Simulation summary

Q: What does r2SCAN give for Y2H2O2SeS (Pm, #6)?
A: The formation energy from the elements is -2.18 eV per atom.

Q: What does LDA give for GaMoO4 (I4_1md, #109) (remark: doubtful: it includes the strain energy of another functional's geometry)?
A: The formation energy from the elements is -2.21 eV per atom.